First-principles data

| crystal | system | theory | remark | result |
|---|---|---|---|---|
| mono-Br-terminated Si(100)-(2×1) (one Br bonded to each dimer atom) | etch step (*Si)2SiBr2 + Br(g) → (*Si)SiBr3 + *Si• (Br• breaking the Si-Si back bond; once the site has reacted with 1 Br2), 1.18 nm^2 surface supercell | RPBE//r2SCAN+rVV10 | not checked against measurements; includes the strain of a crowded layer; one ligand starts as a bridge to another atom; other bonds change too; without the halogen atom's spin-orbit coupling | reaction energy (from the separated reactants to the product) 0.05 eV |
| the gas-phase dissociative electron attachment e⁻ + WEtCl5 → WCl5⁻ + C2H5 | - | PBE0-D3(BJ)//ωB97X-D3(BJ) | not checked against measurements | thermochemical threshold energy at 0 K -2.39 eV |